First-principles data

| Compound | System | Functional | Remark | Result |
|---|---|---|---|---|
| reaction Rh(C2H4)2(acac)* → Rh(C2H4)(acac)* + C2H4* on Rh(111) precovered with 10.2 Si per nm² | 1.57 nm² cell, acac: acetylacetonate | harmonic transition-state theory on optB88-vdW//rev-vdW-DF2 | the same calculation in rev-vdW-DF2 missed its lab check on clean surfaces' barriers; the surface itself rearranges; a bond is so stretched that an adsorbate may be little more than its pieces; an adsorbed state may be short-lived; no saddle was found on the path; may be too fast, as any rise to the separated fragments isn't counted; further bonds break past the saddle | log10(k1/s⁻¹), forward step, T = 200 °C 10.1; log10(k1/s⁻¹), forward step, T = 300 °C 11.2; log10(k1/s⁻¹), forward step, T = 400 °C 12.0 |
| 4H-polytype SiC(0001) with every topmost Si atom bearing one OH | ordered monolayer of the aminosilane C15H35NOSi (O-H* + R-SiMe2(NMe2) → O-SiMe2R* + HNMe2, R = 11-hydroxyundecyl), 2.04 molecules per nm², 1 per cell | rev-vdW-DF2 | not checked against measurements; on the hexagonally stacked one of this polytype's two terraces; the reference surface relaxed to a lower form | reaction energy per molecule relative to the uncoated surface and gas-phase molecules (negative = favorable) -0.95 eV; reaction energy per unit area relative to the uncoated surface and gas-phase molecules (negative = favorable) -1.9 eV/nm² |